Simulation summary

formula  system  functional  remark  energy of the transition state with respect to the separated reactants [eV]
bare TaN(100) (cubic, distorted)  reaction [C5H4N]* + MoO2Cl2 → Cl* + [C5H4N]MoO2Cl* at a full inhibitor layer of pyridine (bound by pyridine → C5H4N* + ½ H2; 5.2 per nm²), 1.54 nm² supercell  optB88-vdW//r2SCAN+rVV10  not checked against measurements; a higher saddle may lie on the way; from a constrained structure, not a true saddle; its electronic state is in doubt; the ideal slab's distortion is peculiar to this cell; the reference layer relaxed to a lower form; the top is only an upper limit; the top may be a constrained point on the way into the layer  2.30